We ran PBEsol on HSE06 geometries on the C–Hf complex (C_N–Hf_Al) in AlN (charge -1, spin 1/2, about Cs symmetry, nucleus: Al with 4 N at 1.90 to 1.94 Å, 2.95 Å from the atom with the most spin, mean of 2 alike) (remark: the isotropic part lacks core polarization) and found that its isotropic ²⁷Al HFCC is 31.1 MHz and its axial part b of the aluminum-27 hyperfine interaction (A∥ = A_iso + 2b) is 8.42 MHz.
When an interstitial Rh atom (Rh_i) in α-Al2O3 (R-3c, rhombohedral) (charge +2, spin 1/2, about Ci symmetry, nucleus: Al with 6 O at 1.80 to 2.10 Å, 2.86 Å from the atom with the most spin, mean of 2 alike) is calculated with DFT-HSE06 (remark: the isotropic part lacks core polarization), the isotropic ²⁷Al HFCC is -2.93 MHz and the axial part b of the aluminum-27 hyperfine interaction (A∥ = A_iso + 2b) is 0.67 MHz.